| Formula | Space group | Case | Method | Result |
|---|---|---|---|---|
| HgTa2O6 | P42/mnm | +1.5% biaxial strain in the (001) plane | PBEsol | energy relative to the unstrained cell 3.636 meV/atom; mean in-plane stress, positive in tension 3.390 GPa |
| Hf2O3 (hafnium sesquioxide) | C2/m | +1.5% uniaxial strain along [010] | PET-OMAD-S (machine-learned potential) | energy relative to the unstrained cell 1.910 meV/atom; uniaxial stress, positive in tension 3.154 GPa |
| Mg6Si2NF | Fm-3m | +1.6% biaxial strain in the (111) plane | B3LYP | energy relative to the unstrained cell 3.444 meV/atom; mean in-plane stress, positive in tension 2.233 GPa |
| Mg2Hg2SSe3 | R3m | +1.5% uniaxial strain along [1-100], other dimensions held | PET-OMAD-S (machine-learned potential) | energy relative to the unstrained cell 1.333 meV/atom; uniaxial stress, positive in tension 1.077 GPa |
| Sn3Si6C | Imm2 | -0.5% biaxial strain in the (001) plane | PBEsol | energy relative to the unstrained cell 0.487 meV/atom; mean in-plane stress, positive in tension -0.664 GPa |
| Zr2Mo3WO16 | P1 | +1% biaxial strain in the (001) plane | PBEsol | energy relative to the unstrained cell 1.256 meV/atom; mean in-plane stress, positive in tension 1.877 GPa |
| laitakarite (Bi4Se3) | R-3m | +2.4% uniaxial strain along [0001], other dimensions held | rVV10 | energy relative to the unstrained cell 2.403 meV/atom; uniaxial stress, positive in tension 0.958 GPa |
| BaPd2S4 | P21/m | +1.6% biaxial strain in the (001) plane, other dimensions held | PET-OMat-S (machine-learned potential) | energy relative to the unstrained cell 4.205 meV/atom; mean in-plane stress, positive in tension 1.744 GPa |